Calculated properties

* the reaction WO2F2* → WO2F* + F* on W(110): harmonic transition-state theory on r2SCAN+rVV10//rev-vdW-DF2 (remark: the same calculation in rev-vdW-DF2 missed its lab check on barriers) log10 of the forward rate constant in s⁻¹ (200 °C) 3.8, log10 of the forward rate constant in s⁻¹ (300 °C) 5.4, log10 of the forward rate constant in s⁻¹ (400 °C) 6.5, log10 of the backward rate constant in s⁻¹ (300 °C, per site at unit coverages) 4.2, log10 of the reaction probability per collision from the gas (300 °C) 0.0
* the reaction Al(Me-amd)(CH3)2* → Al(Me-amd)(CH3)* + CH3* on Al-terminated RuAl(100), Me-amd: N,N'-dimethylacetamidinate: harmonic transition-state theory on r2SCAN+rVV10//rev-vdW-DF2 (remark: the same calculation in rev-vdW-DF2 missed its lab check on barriers) log10 of the forward rate constant in s⁻¹ (200 °C) 5.6, log10 of the forward rate constant in s⁻¹ (300 °C) 7.4, log10 of the forward rate constant in s⁻¹ (400 °C) 8.7, log10 of the backward rate constant in s⁻¹ (300 °C, per site at unit coverages) 9.7, log10 of the reaction probability per collision from the gas (300 °C) 0.0
* Co(cyclo[CCHCHCHCH])* dissociation on Al/Co-terminated CoAl(110) (yielding Co* + cyclo[CCHCHCHCH]*): harmonic transition-state theory on RPBE//rev-vdW-DF2 (remark: the saddle has no imaginary mode on a rigid slab) log10 of the forward rate constant in s⁻¹ (200 °C) 4.8, log10 of the forward rate constant in s⁻¹ (300 °C) 6.3, log10 of the forward rate constant in s⁻¹ (400 °C) 7.4
* CH<sub>2</sub>C(O)CHC(C)O* + O* → CHC(O)CHC(C)O* + OH* on Rh(211): harmonic transition-state theory on r2SCAN+rVV10//rev-vdW-DF2 (remark: the same calculation in rev-vdW-DF2 missed its lab check on barriers; the slab's lower magnetic state isn't used) log10 of the forward rate constant in s⁻¹ (200 °C, per site at unit coverages) -4.3, log10 of the forward rate constant in s⁻¹ (300 °C, per site at unit coverages) -1.2, log10 of the forward rate constant in s⁻¹ (400 °C, per site at unit coverages) 0.9, log10 of the backward rate constant in s⁻¹ (300 °C, per site at unit coverages) -1.9
* the reaction SiI3OH* → SiI2OH* + I* on Si-terminated Mo3Si(110): harmonic transition-state theory on rev-vdW-DF2 (remark: this method missed its lab check on barriers; the barrier may be too low, as DFT didn't follow the whole path) log10 of the forward rate constant in s⁻¹ (200 °C) 8.7, log10 of the forward rate constant in s⁻¹ (300 °C) 9.4, log10 of the forward rate constant in s⁻¹ (400 °C) 9.9, log10 of the backward rate constant in s⁻¹ (300 °C, per site at unit coverages) 4.2, log10 of the reaction probability per collision from the gas (300 °C) 0.0
* dissociation of adsorbed CH<sub>3</sub>CH into adsorbed CH<sub>2</sub>CH and an adsorbed H atom on Ni-terminated δ-Ni<sub>2</sub>Si(100) (axes b < a < c): harmonic transition-state theory on optB88-vdW//rev-vdW-DF2 (remark: the same calculation in rev-vdW-DF2 missed its lab check on barriers) log10 of the forward rate constant in s⁻¹ (200 °C) 9.1, log10 of the forward rate constant in s⁻¹ (300 °C) 9.7, log10 of the forward rate constant in s⁻¹ (400 °C) 10.1, log10 of the backward rate constant in s⁻¹ (300 °C, per site at unit coverages) 9.5
* CH<sub>3</sub>CH<sub>2</sub>CH<sub>3</sub>* → CH<sub>3</sub>CH<sub>2</sub>CH<sub>2</sub>* + H* on the Si-terminated (10-11) surface of hexagonal MoSi<sub>2</sub>: harmonic transition-state theory on RPBE//rev-vdW-DF2 (remark: the reactant is unbound in this method, so this means little) log10 of the forward rate constant in s⁻¹ (200 °C) -5.7, log10 of the forward rate constant in s⁻¹ (300 °C) -2.7, log10 of the forward rate constant in s⁻¹ (400 °C) -0.6
* Pt(CH<sub>3</sub>)<sub>2</sub>* + H* → Pt(CH<sub>3</sub>)* + CH<sub>4</sub>* on Pt(111): harmonic transition-state theory on RPBE//rev-vdW-DF2 log10 of the forward rate constant in s⁻¹ (200 °C, per site at unit coverages) 3.8, log10 of the forward rate constant in s⁻¹ (300 °C, per site at unit coverages) 5.4, log10 of the forward rate constant in s⁻¹ (400 °C, per site at unit coverages) 6.5, log10 of the backward rate constant in s⁻¹ (300 °C, per site at unit coverages) 3.0